DFT results

NpBe2Si2 (P4/nmm) by r²SCAN → plasma frequency 4.16 eV, rms Fermi velocity 5.34 ×10⁵ m/s, resistivity times mean free path 17.3 ×10⁻¹⁶ Ω m², lowest plasma frequency 2.49 eV, highest plasma frequency 4.78 eV, resistivity times mean free path along best axis 13.5 ×10⁻¹⁶ Ω m²
Y6MgCu2 (Immm) by r²SCAN → plasma frequency 1.55 eV, rms Fermi velocity 1.71 ×10⁵ m/s, resistivity times mean free path 37.6 ×10⁻¹⁶ Ω m², lowest plasma frequency 1.29 eV, highest plasma frequency 1.78 eV, resistivity times mean free path along best axis 28.8 ×10⁻¹⁶ Ω m²
Ba19In9N9 (C2/m) by r²SCAN+rVV10 → plasma frequency 0.65 eV, rms Fermi velocity 1.20 ×10⁵ m/s, resistivity times mean free path 161 ×10⁻¹⁶ Ω m², lowest plasma frequency 0.32 eV, highest plasma frequency 0.99 eV, resistivity times mean free path along best axis 76.0 ×10⁻¹⁶ Ω m²
SrCaSb4 (Pm) by r²SCAN+rVV10 → plasma frequency 1.28 eV, rms Fermi velocity 3.72 ×10⁵ m/s, resistivity times mean free path 129 ×10⁻¹⁶ Ω m², lowest plasma frequency 0.75 eV, highest plasma frequency 1.62 eV, resistivity times mean free path along best axis 94.1 ×10⁻¹⁶ Ω m²
GdCo3Ga2 (P6/mmm) by r²SCAN → plasma frequency 3.36 eV, rms Fermi velocity 3.16 ×10⁵ m/s, resistivity times mean free path 17.2 ×10⁻¹⁶ Ω m², lowest plasma frequency 2.26 eV, highest plasma frequency 4.87 eV, resistivity times mean free path along best axis 9.25 ×10⁻¹⁶ Ω m²
Mg4NiCu (P4/mcc) by r²SCAN → plasma frequency 5.76 eV, rms Fermi velocity 7.70 ×10⁵ m/s, resistivity times mean free path 12.2 ×10⁻¹⁶ Ω m², lowest plasma frequency 5.11 eV, highest plasma frequency 6.06 eV, resistivity times mean free path along best axis 11.2 ×10⁻¹⁶ Ω m²
VRh6Pd (P4/mmm) by r²SCAN → plasma frequency 5.91 eV, rms Fermi velocity 4.40 ×10⁵ m/s, resistivity times mean free path 6.71 ×10⁻¹⁶ Ω m², lowest plasma frequency 5.19 eV, highest plasma frequency 6.23 eV, resistivity times mean free path along best axis 6.15 ×10⁻¹⁶ Ω m²
FeAgZn (P4/nmm) by r²SCAN → plasma frequency 5.42 eV, rms Fermi velocity 6.07 ×10⁵ m/s, resistivity times mean free path 12.2 ×10⁻¹⁶ Ω m², lowest plasma frequency 2.77 eV, highest plasma frequency 6.34 eV, resistivity times mean free path along best axis 9.13 ×10⁻¹⁶ Ω m²